Computed values

According to HSE06 on r2SCAN geometries, an In atom (neighbours O at 2.01, 2.16, 2.17, 2.22 and 2.29 Å; nearest metal In at 3.25 Å; 4.72 Å from the defect) at an O vacancy holding one H (charge 0; as H on metal; the missing O was bonded to 2 In and 1 Ga; nearest metals Ga at 1.7 Å, In at 2.6 Å, Ga at 2.9 Å, Zn at 3.2 Å and Ga at 3.5 Å) in low-density non-crystalline InGaZnO4 (mass density 5.53 g/cm³) (remark: a learned potential made the glass; it may ionize in a larger cell; this form is never the stable one in HSE06) has a net s spin on the atom (in its PAW sphere) of 0.006 electrons, a net p spin on the atom (in its PAW sphere) of 0.002 electrons and a net d spin on the atom (in its PAW sphere) of 0.001 electrons.